We ran r²SCAN on HSE06 geometries on a nearest-neighbor O_i–Si_In pair in bixbyite indium sesquioxide (charge +2, spin 1/2, on the In site with 6 O at a mean 2.19 Å, about C1 symmetry, nucleus: In with 6 O at 2.07 to 2.49 Å, 3.09 Å from the atom with the most spin) (remark: the sign means little, as η is near 1) and found that its e²Qq/h of ¹¹⁵In is -86.4 MHz.